compound  space group  system  theory  remark  calculated VBM–CBM gap [eV]  measured
BaYb₂NiO₅  Immm  +1.5% [001] uniaxial strain  DFT-PBEsol  4f levels left out  0.00  -
Sm₂CrMoO₈  I4̄m2  +3% [001] uniaxial strain  DFT-HSE06  doubtful: the run may have ended in a false, metastable or unconverged electronic or spin state  0.00  -
W2Pt3  I4/mmm  on the lattice of V2Pt3  SCAN  -  0.00  -
Ge2SeTe  Pmn21  -1.2% biaxial strain in the (010) plane  r²SCAN+rVV10  -  0.25  -
VFe₂B₄  Immm  -  DFT-PBEsol  -  0.00  -
KLaCl₄  P4/mmm  with the lattice vectors of KLaBr₄  DFT-HSE06  -  5.13  -
Ag₂CeN₂  P3̄m1  -  DFT-HSE06  doubtful  0.40  -
TaNbRu₄  P3̄m1  -  HISS  -  0.00  -
TaRuGe  P6̄m2  -  MS-B86bl  -  0.00  -
Mn₂Ru₂PtNi₃  C2/m  with the lattice vectors of Mn₂Fe₂PtNi₃  DFT-HSE06  -  0.00  -
C₄H₁₀N₂S₄  P2₁/c  at a pressure of 2 GPa  r²SCAN+D3(BJ)  -  0.40  -
tetragonal TlInTe2  I4/mcm  -2% biaxial strain in the (100) plane  mBJ  -  1.03  unstrained TlInTe2 (I4/mcm): band gap = 0.86 eV (indirect)